DFT results

compound & theory & conduction-band effective mass [m_e] \\
\hline
B1 MgO & PBE+D3 & 0.35 \\